We ran r²SCAN on Sr substituting for K in KNaHgTe2 (I-4m2) (1 in 9) and found that its lattice constant a is 4.678 Å, its lattice constant c is 15.27 Å, its mean distance from the doped site to its 8 nearest neighbours is 3.744 Å and its change in volume per atom is -0.811 %.